Within r2SCAN+rVV10, Bi₃SbSe₆ (P2₁/m) is found to have an average atomic basin volume of bismuth from Bader analysis of 24.4 Å³, an average atomic basin volume of antimony from Bader analysis of 24.7 Å³ and an average atomic basin volume of selenium from Bader analysis of 32.4 Å³.
CsNaWF₆ (P-31c) was studied in r2SCAN+U, where its average atomic basin volume of cesium from Bader analysis equals 37.5 Å³, its average atomic basin volume of sodium from Bader analysis equals 8.4 Å³, its average atomic basin volume of tungsten from Bader analysis equals 11.4 Å³ and its average atomic basin volume of fluorine from Bader analysis equals 17.6 Å³.
Y₃RhO₆ (R-3) was studied in r²SCAN, where its average atomic basin volume of yttrium from Bader analysis equals 12.7 Å³, its average atomic basin volume of rhodium from Bader analysis equals 12.5 Å³ and its average atomic basin volume of oxygen from Bader analysis equals 14.3 Å³.
Within r2SCAN+rVV10, Na₃Nd₂SbSe₆ (C2/m) is found to have an average atomic basin volume of sodium from Bader analysis of 9.7 Å³, an average atomic basin volume of neodymium from Bader analysis of 19.8 Å³, an average atomic basin volume of antimony from Bader analysis of 21.9 Å³ and an average atomic basin volume of selenium from Bader analysis of 37.7 Å³.
Within r2SCAN+rVV10, Rb₃PrNd₂Te₆ (C2/m) is found to have an average atomic basin volume of rubidium from Bader analysis of 29.9 Å³, an average atomic basin volume of praseodymium from Bader analysis of 22.4 Å³, an average atomic basin volume of neodymium from Bader analysis of 21.7 Å³ and an average atomic basin volume of tellurium from Bader analysis of 52.2 Å³.
Within r²SCAN, Eu₂VO₄(CO₃) (P-1) is found to have an average atomic basin volume of europium from Bader analysis of 16.2 Å³, an average atomic basin volume of vanadium from Bader analysis of 7.5 Å³, an average atomic basin volume of carbon from Bader analysis of 2.8 Å³ and an average atomic basin volume of oxygen from Bader analysis of 14.1 Å³.
LiScAgIn (F-43m) was studied in r²SCAN, where its average atomic basin volume of lithium from Bader analysis equals 3.6 Å³, its average atomic basin volume of scandium from Bader analysis equals 13.2 Å³, its average atomic basin volume of silver from Bader analysis equals 27.2 Å³ and its average atomic basin volume of indium from Bader analysis equals 29.2 Å³.
Ta₆W₅Fe (Immm) was studied in r²SCAN, where its average atomic basin volume of tantalum from Bader analysis equals 14.7 Å³, its average atomic basin volume of tungsten from Bader analysis equals 18.9 Å³ and its average atomic basin volume of iron from Bader analysis equals 14.5 Å³.